DFT results

Compound  Space group  Functional  Remark  Energy of formation [eV/atom]  experiment
hexagonal WMoRh$_{6}$  P-6m2  MACE-MPA-0 (machine-learned potential)  -  -0.25  -
ScBiTi2O6  R3  r²SCAN+rVV10  -  -2.84  -
cubic Ge$_{3}$N$_{4}$  I-43d  PBE  doubtful: it includes the strain energy of another functional's geometry  0.01  Ge3N4 (phase not stated): formation enthalpy = -65.3 kJ/mol (298 K)
Ca2AgBiO4  Pmc21  MACE-MPA-0 (machine-learned potential)  -  -1.84  -
monoclinic VRu$_{2}$O$_{6}$  C2/c  PBE+U  -  -1.68  -
rhombohedral Bi$_{2}$RuFeO$_{6}$  R3  PBE  -  -1.06  -
tetragonal Pr$_{3}$LaCo$_{8}$P$_{8}$  P4/mmm  PBE  -  -0.99  -
cubic Sn$_{2}$BiTaO$_{6}$  Fm-3m  r2SCAN  doubtful: it includes the strain energy of another functional's geometry  -1.60  -
orthorhombic Hf$_{2}$ZrSiO$_{8}$  Amm2  MACE-MPA-0 (machine-learned potential)  -  -3.24  -
Ba3In2O6  I4/mmm  PBEsol  -  -2.20  -
rhombohedral Sr$_{4}$HgCdGe$_{2}$  R-3m  PET-MAD-S 1.6 (machine-learned potential)  -  -0.58  -
CoRh4Al5  P4/m  r2SCAN  doubtful: it includes the strain energy of another functional's geometry  -1.04  -
tetragonal TlNaSn$_{2}$I$_{6}$  P4/mmm  r2SCAN  doubtful: it includes the strain energy of another functional's geometry  -0.73  -
monoclinic Pt$_{3}$Cd$_{3}$Sn$_{2}$  Pm  PBE  doubtful: it includes the strain energy of another functional's geometry  -0.27  -
trigonal MgZrCSe  P3m1  PBEsol  -  -0.16  -
cubic KAgO  F-43m  MACE-MPA-0 (machine-learned potential)  -  -0.44  -